First-principles data

When Y<sub>2</sub>NiGa<sub>3</sub> in Pmm2 is calculated with r2SCAN, the product of resistivity and electron mean free path along the least favourable axis is 41.7 ×10⁻¹⁶ Ω m².

We ran r2SCAN on hexagonal Cu<sub>3</sub>P and found that its product of resistivity and electron mean free path along the least favourable axis is 75.0 ×10⁻¹⁶ Ω m².

We ran r2SCAN on ordered Zr<sub>0.75</sub>Ti<sub>0.25</sub>Au in P4mm and found that its product of resistivity and electron mean free path along the least favourable axis is 21.7 ×10⁻¹⁶ Ω m².

When SnBi<sub>3</sub>Sb<sub>4</sub> in Amm2 is calculated with r2SCAN+rVV10, the product of resistivity and electron mean free path along the least favourable axis is 55.4 ×10⁻¹⁶ Ω m².

When Pd6Au5Sb in Immm is calculated with r2SCAN, the product of resistivity and electron mean free path along the least favourable axis is 18.0 ×10⁻¹⁶ Ω m².

When Cu<sub>2</sub>GeTe<sub>4</sub> in I-42m is calculated with r2SCAN+rVV10, the product of resistivity and electron mean free path along the least favourable axis is 21.6 ×10⁻¹⁶ Ω m².

When BaZn<sub>2</sub>F<sub>7</sub> in Cmmm is calculated with r2SCAN, the product of resistivity and electron mean free path along the least favourable axis is 295 ×10⁻¹⁶ Ω m² and the transport spin polarisation is -100 %.

When Cr<sub>2</sub>Al in I4/mmm is calculated with r2SCAN, the product of resistivity and electron mean free path along the least favourable axis is 221 ×10⁻¹⁶ Ω m².

We ran r2SCAN+rVV10 on La<sub>2</sub>ScAs<sub>2</sub> in P4/mbm and found that its product of resistivity and electron mean free path along the least favourable axis is 24.8 ×10⁻¹⁶ Ω m² and its transport spin polarisation is 20 %.

We ran r2SCAN+rVV10 on ordered La<sub>3</sub>PtSe<sub>1.5</sub>S<sub>0.5</sub> in C2/m and found that its product of resistivity and electron mean free path along the least favourable axis is 50.2 ×10⁻¹⁶ Ω m².

When Mo2Ni9Zn in P4/mmm is calculated with r2SCAN, the product of resistivity and electron mean free path along the least favourable axis is 25.6 ×10⁻¹⁶ Ω m² and the transport spin polarisation is 24 %.

We ran r2SCAN on Sr<sub>3</sub>Au<sub>4</sub>Ge<sub>4</sub> in Immm and found that its product of resistivity and electron mean free path along the least favourable axis is 29.1 ×10⁻¹⁶ Ω m².

We ran r2SCAN+rVV10 on ordered Sr<sub>0.5</sub>Ca<sub>0.5</sub>Bi in P4/mmm and found that its product of resistivity and electron mean free path along the least favourable axis is 129 ×10⁻¹⁶ Ω m².

When TmPdSn in Pnma is calculated with r2SCAN, the product of resistivity and electron mean free path along the least favourable axis is 26.8 ×10⁻¹⁶ Ω m².

We ran r2SCAN on CrFeIr<sub>2</sub> in P4/mmm and found that its product of resistivity and electron mean free path along the least favourable axis is 14.4 ×10⁻¹⁶ Ω m².

We ran r2SCAN on Sc5Mg4Cu in P4/mmm and found that its product of resistivity and electron mean free path along the least favourable axis is 16.7 ×10⁻¹⁶ Ω m² and its transport spin polarisation is -1 %.